Calculated properties

- Ga5 In1 S1 Se3 Te2, ultrathin sheet: revPBE (remark: doubtful: it includes the strain energy of another functional's geometry) energy of mixing from In6Se3Te2S and Ga6Se3Te2S as such sheets 11.39 meV/atom